First-principles data

With r²SCAN, we obtain for HfTaGe [P4/nmm, #129] a lattice constant a of 3.834 Å, a lattice constant c of 7.440 Å, a density of 13.12 g/cm³, a mean distance to the nearest neighbour of 2.746 Å and a shortest distance between two atoms of 2.711 Å.
Calculations on NbTi₃O₈ [Cm, #8] with r²SCAN yield a lattice constant a of 10.32 Å, a lattice constant b of 3.848 Å and a lattice constant c of 7.694 Å.